First-principles data

Q: What does RPBE give for Fe_{Cu} in CuAl2 [I4/mcm] (remark: not checked against measurements; it's magnetic in only some functionals)?
A: The defect formation energy relative to the lowest-energy Fe site at the Cu-rich limit where a native defect becomes spontaneous is 0.00 eV, the defect formation energy relative to the lowest-energy Fe site at the Al-rich limit where a native defect becomes spontaneous is 0.00 eV and the relative formation energy of Fe (most stable site = 0) at chemical potentials midway between the two limits is 0.00 eV.

Task: estimate the RPBE result for Fe_{Si} in NiSi [Pnma] (remark: not checked against measurements).
Answer: defect formation energy relative to the lowest-energy Fe site at the Ni-rich limit where a native defect becomes spontaneous 0.32 eV, defect formation energy relative to the lowest-energy Fe site at the Si-rich limit where a native defect becomes spontaneous 4.06 eV and relative formation energy of Fe (most stable site = 0) at chemical potentials midway between the two limits 2.19 eV

Q: What does RPBE give for Fe on Si's site in CoSi2 [Fm-3m] (remark: not checked against measurements)?
A: The defect formation energy relative to the lowest-energy Fe site at the Co-rich limit where a native defect becomes spontaneous is 1.13 eV, the defect formation energy relative to the lowest-energy Fe site at the Si-rich limit where a native defect becomes spontaneous is 1.90 eV and the relative formation energy of Fe (most stable site = 0) at chemical potentials midway between the two limits is 1.35 eV.